Calculations on the (100) surface of BaAl2Sn2 in I4/mmm (7.0 Å film) with PBEsol yield a γ_surf of 0.6 J/m^2.